Calculated properties

With DFT (r2SCAN), we obtain for Fe$_{13}$Ir$_3$ (space group Amm2, No. 38) an average Bader volume per Fe atom of 11.2 Å³ and an average Bader volume per Ir atom of 17.6 Å³.

Calculations on Ag2CeBa2Se5 (space group C2/m) with r2SCAN+rVV10 yield an average Bader volume per Ag atom of 21.3 Å³, an average Bader volume per Ba atom of 27.4 Å³, an average Bader volume per Ce atom of 19.7 Å³ and an average Bader volume per Se atom of 32.7 Å³.

With r2SCAN+rVV10, we obtain for LaYSe$_3$ (space group Pnma, No. 62) an average Bader volume per La atom of 21.2 Å³, an average Bader volume per Y atom of 15.3 Å³ and an average Bader volume per Se atom of 31.5 Å³.

With DFT (r2SCAN), we obtain for CsRhF$_5$ (space group Imma, No. 74) an average Bader volume per Cs atom of 33.8 Å³, an average Bader volume per Rh atom of 10.8 Å³ and an average Bader volume per F atom of 15.7 Å³.